Computed values

- GaN (P63mc), Se on N's site at the inversion domain boundary of the type IDB* on (10-10), charge +1: r²SCAN (remark: not checked against measurements) segregation energy at the site closest to the fault plane (negative = bound) 0.066 eV, ΔE_seg (most favorable site near the fault, negative = segregation favored) -0.080 eV
- substitutional Pt at a site 2.4 Å below the Al(111) surface: RPBE on rescaled rev-vdW-DF2 geometries (remark: the same calculation in rev-vdW-DF2 missed its lab check on pure metals; reference state: run without spin, though it may be magnetic) ΔE_seg (this site minus the equivalent site at 4.7 Å depth) 0.05 eV
- one Sn atom filling a single Co vacancy 0.9 Å beneath the Co/Si-terminated (100) facet of CoSi, Sn displaced from the lattice site after relaxation: BEEF-vdW on rescaled rev-vdW-DF2 geometries (remark: the same calculation in rev-vdW-DF2 missed its lab check on pure metals) ΔE_seg (this site minus the equivalent site at 4.3 Å depth) -4.27 eV
- copper (Fm-3m, cubic), Si replacing Cu at the peak of the γ-surface path for a 1/6[11-2] displacement on (111): r²SCAN (remark: not checked against measurements) segregation energy at the site closest to the fault plane (negative = bound) -0.062 eV, change in fault energy per 1% of sites, estimated for a dilute random solid solution -4.8 mJ/m²